Calculated properties

compound & space group & case & functional & net magnetic moment [μB/atom] \\
\hline
VS2 & - & ultrathin sheet, uniaxial Δa/a_0 = +0.75%, with a the shortest lattice vector & DFT-PBE & 0.3 \\
ScBiMn2O6 & No. 146 & [0001] axis strained uniaxially by +3.6% & DFT (LDA) & 0.8 \\